Simulation summary

HgGaSeCl in P3m1
functional: r2SCAN + spin-orbit coupling
spin splitting ΔE_VB: 3 meV
magnitude of the conduction-band spin splitting: 4 meV
conduction band spin splitting parameter α_c: 0.33 eV Å

C6H3Br3N2 in Pca21
functional: r2SCAN + spin-orbit coupling
spin splitting ΔE_VB: 3 meV
magnitude of the conduction-band spin splitting: 0.00 meV

Ag2SiTe3 in P21/c
functional: r2SCAN + spin-orbit coupling
spin splitting ΔE_VB: 0.00 meV
coefficient α of the SOC-induced valence-band spin splitting: 0.00 eV Å
magnitude of the conduction-band spin splitting: 0.00 meV
conduction band spin splitting parameter α_c: 0.00 eV Å

Lu2Ta2O7Cl2 in C2/m
functional: r2SCAN + spin-orbit coupling
spin splitting ΔE_VB: 0.00 meV
coefficient α of the SOC-induced valence-band spin splitting: 0.00 eV Å
magnitude of the conduction-band spin splitting: 0.00 meV
conduction band spin splitting parameter α_c: 0.00 eV Å

C10H8O4 in C2/c
functional: r2SCAN + spin-orbit coupling
spin splitting ΔE_VB: 0.00 meV
coefficient α of the SOC-induced valence-band spin splitting: 0.00 eV Å
magnitude of the conduction-band spin splitting: 0.00 meV
conduction band spin splitting parameter α_c: 0.00 eV Å

tungstic oxide in Cmcm
functional: r2SCAN + spin-orbit coupling
spin splitting ΔE_VB: 0.00 meV
coefficient α of the SOC-induced valence-band spin splitting: 0.00 eV Å
magnitude of the conduction-band spin splitting: 0.00 meV
conduction band spin splitting parameter α_c: 0.00 eV Å

PbSb2O6-type SrSb2O6 in P-31m
functional: r2SCAN + spin-orbit coupling
spin splitting ΔE_VB: 0.00 meV
coefficient α of the SOC-induced valence-band spin splitting: 0.00 eV Å
magnitude of the conduction-band spin splitting: 0.00 meV
conduction band spin splitting parameter α_c: 0.00 eV Å

YAg2AsSe4 in P2/m
functional: r2SCAN + spin-orbit coupling
spin splitting ΔE_VB: 0.00 meV
coefficient α of the SOC-induced valence-band spin splitting: 0.00 eV Å
magnitude of the conduction-band spin splitting: 0.00 meV
conduction band spin splitting parameter α_c: 0.00 eV Å

BiSAt in P21/m
functional: r2SCAN + spin-orbit coupling
spin splitting ΔE_VB: 0.00 meV
coefficient α of the SOC-induced valence-band spin splitting: 0.00 eV Å
magnitude of the conduction-band spin splitting: 0.00 meV
conduction band spin splitting parameter α_c: 0.00 eV Å

HgIr2S4 (mercury iridium sulfide) in Fd-3m
functional: r2SCAN + spin-orbit coupling
spin splitting ΔE_VB: 0.00 meV
coefficient α of the SOC-induced valence-band spin splitting: 0.00 eV Å
magnitude of the conduction-band spin splitting: 0.00 meV
conduction band spin splitting parameter α_c: 0.00 eV Å

aluminum cesium sulfate in P-3m1
functional: r2SCAN + spin-orbit coupling
spin splitting ΔE_VB: 0.00 meV
coefficient α of the SOC-induced valence-band spin splitting: 0.00 eV Å
magnitude of the conduction-band spin splitting: 0.00 meV
conduction band spin splitting parameter α_c: 0.00 eV Å

calcium selenite in P21/c
functional: r2SCAN + spin-orbit coupling
spin splitting ΔE_VB: 0.00 meV
coefficient α of the SOC-induced valence-band spin splitting: 0.00 eV Å
magnitude of the conduction-band spin splitting: 0.00 meV
conduction band spin splitting parameter α_c: 0.00 eV Å

C8H8Br2CdN2S2 in P-1
functional: r2SCAN + spin-orbit coupling
spin splitting ΔE_VB: 0.00 meV
coefficient α of the SOC-induced valence-band spin splitting: 0.00 eV Å
magnitude of the conduction-band spin splitting: 0.00 meV
conduction band spin splitting parameter α_c: 0.00 eV Å

Cs2TiCl2F4 in C2/m
functional: r2SCAN + spin-orbit coupling
spin splitting ΔE_VB: 0.00 meV
coefficient α of the SOC-induced valence-band spin splitting: 0.00 eV Å
magnitude of the conduction-band spin splitting: 0.00 meV
conduction band spin splitting parameter α_c: 0.00 eV Å

C12H15NO in P21
functional: r2SCAN + spin-orbit coupling
spin splitting ΔE_VB: 0.00 meV
magnitude of the conduction-band spin splitting: 0.00 meV

cadmium formate dihydrate in P21/c
functional: r2SCAN + spin-orbit coupling
spin splitting ΔE_VB: 0.00 meV
coefficient α of the SOC-induced valence-band spin splitting: 0.00 eV Å
magnitude of the conduction-band spin splitting: 0.00 meV
conduction band spin splitting parameter α_c: 0.00 eV Å